Calculated properties

B3LYP-D4/C-PCM gives the aqueous cleavage of the Ge-O bond of Ge(GeH3)(OH)2-OGeH3 (a cluster model of germanium's native oxide) by acid hydrolysis with H3O⁺ (3 further explicit waters, etchant at 1 mol/L, associative path) (remark: this method missed its lab check; probably too high, as the hydronium must stay beside the bond) a free energy rise between the two structures that determine the ωB97M-V barrier (25 °C) of 39.0 kJ mol⁻¹.
B3LYP-D4/C-PCM predicts that the aqueous cleavage of the Ge-Si bond of Ge(OH)F2-SiH3 (a cluster model of SiGe) by HF2⁻ (3 further explicit waters, etchant at 1 mol/L, associative path) (remark: this method missed its lab check; ωB97M-V's barriers for Ge and SiGe are far above those from measured etch rates) has a free energy rise between the two structures that determine the ωB97M-V barrier (25 °C) of 164.2 kJ mol⁻¹.
B3LYP-D4/C-PCM gives the aqueous cleavage of the Si-N bond of SiCl(OH)2-NHSiH3 (a cluster model of nitride with leftover Cl) by OH⁻ with N(CH3)4⁺ (3 further explicit waters, etchant at 1 mol/L, its parts already together, associative path) (remark: this method missed its lab check; ωB97M-V's Si-N barriers are far below those from measured etch rates) a free energy rise between the two structures that determine the ωB97M-V barrier (25 °C) of 61.2 kJ mol⁻¹.
B3LYP-D4/C-PCM predicts that the cleavage of the Hf–O bond of the hafnium silicate cluster model Hf(OSiH₃)₂(OH)-OSiH₃ by OH⁻ in water (3 further explicit waters, etchant at 1 mol/L, hydrolysis) (remark: this method missed its lab check; the metal has fewer neighbors than in many solids, so may react far more easily than its film; the metal may hold too few waters; ωB97M-V's barriers on metals are below measured ones; forms with a further bridge, which can be much lower, were left out) has a free energy rise between the two structures that determine the ωB97M-V barrier (25 °C) of 46.5 kJ mol⁻¹.
B3LYP-D4/C-PCM gives the aqueous cleavage of the Ti-O bond of TiF3-OTi(OH)3 (a cluster model of TiO2) by HF with H3O⁺ (3 further explicit waters, etchant at 1 mol/L, its parts already together, a path on which the metal first binds the new group) (remark: this method missed its lab check; the metal has fewer neighbors than in many solids, so may react far more easily than its film; the metal may hold too few waters; ωB97M-V's barriers on metals are below measured ones; forms with a further bridge, which can be much lower, were left out) a free energy rise between the two structures that determine the ωB97M-V barrier (25 °C) of 42.2 kJ mol⁻¹.
B3LYP-D4/C-PCM gives the aqueous cleavage of the Si-Si bond of SiH2(SiH3)-SiH3 (a cluster model of silicon) by HF (6 further explicit waters, etchant at 1 mol/L, associative path) (remark: this method missed its lab check) a free energy rise between the two structures that determine the ωB97M-V barrier (25 °C) of 125.3 kJ mol⁻¹.
B3LYP-D4/C-PCM gives the Si(OH)₃-CF₃ cluster (modelling a low-k film, as deposited or after a plasma) undergoing H₃O⁺-assisted hydrolysis of its Si-C bond in water (3 further explicit waters, etchant at 1 mol/L, associative path) (remark: this method missed its lab check; probably too high, as the hydronium must stay beside the bond) a free energy rise between the two structures that determine the ωB97M-V barrier (25 °C) of 154.0 kJ mol⁻¹.
B3LYP-D4/C-PCM gives OH⁻(aq) with N(CH₃)₄⁺(aq) cleaving the Si-Si bond of Si(OH)-Si at a corner of a ten-atom silicon cluster capped with H modelling a (111) surface (3 further explicit waters, etchant at 1 mol/L, its parts already together, direct path with no adduct) (remark: this method missed its lab check; a lower path may exist) a free energy rise between the two structures that determine the ωB97M-V barrier (25 °C) of 83.2 kJ mol⁻¹.